DFT results

Sr2DyTaO6 (space group P21/c) (gap: HSE06, wavelength: 470, thickness: 500) was studied in r2SCAN with independent particles and HSE06's gap, at 470 nm (remark: 4f levels left out), where its n at 470 nm (for ħω < direct Eg) equals 2.015 and its double refraction at 470 nm (if that is longer than the direct-gap wavelength) equals 0.011.